[r²SCAN] CeZn5 (P6/mmm): imaginary part of the interband dielectric function at 3 eV = 16, imaginary part of the interband dielectric function at 5 eV = 7.6
[r²SCAN] ScTi4Rh5 (P4/mmm): intensity reflection coefficient at 450 nm = 46 %, intensity reflection coefficient at 550 nm = 43 %, intensity reflection coefficient at 633 nm = 47 %, intensity reflection coefficient at 650 nm = 48 %
[r²SCAN] B1 P1 Ru2 Sr1 (I4mm, #107), 99Ru Mössbauer spectrum: Ru isomer shift relative to Ru metal = -0.26 mm/s, quadrupolar coupling constant at the Ru nucleus = 0.95 mm/s, electric field gradient (EFG) V_zz at ruthenium nuclei = 12.3 ×10²¹ V/m², EFG asymmetry parameter η at the Ru site = 0.16
[HSE] Ag3 Cs4 F12 K1 (I4/mmm, #139): theoretical bandgap = 1.7 eV
[r²SCAN+rVV10] Cs2PaUSe6 (Fm-3m): U 5f orbital occupancy per atom = 2.9, U 5f-band center vs. VBM (occupied states) = -1.19 eV, Se 4p orbital occupancy per atom = 4.4, Se 4p-band center vs. VBM (occupied states) = -2.05 eV
[r²SCAN] strontium bismuth tantalate (Cmc2_1, #36): r2SCAN band gap before spin-orbit correction = 2.72 eV [measured: band gap 3.94 eV (photoconductivity)]
[r²SCAN] Y4RuGa12 (Im-3m): unscreened free-electron (Drude) plasma energy = 3.88 eV, first (lowest) plasmon energy = 14.45 eV, −ε′/ε″ (633 nm) = 0.26, total solar absorptance of an opaque surface = 37 %, T_lum (film thickness 10 nm) = 23 %, average interband contribution to Im(ε) in the 800–2500 nm range = 49
[r²SCAN] BaAu2 (P6/mmm): electric field gradient (EFG) V_zz at barium nuclei = -0.31 ×10²¹ V/m², EFG asymmetry parameter η at the Ba site = 0.00, absolute value of eQV_zz/h at the barium nucleus = 1.77 MHz, highest Ba NQR frequency = 0.884 MHz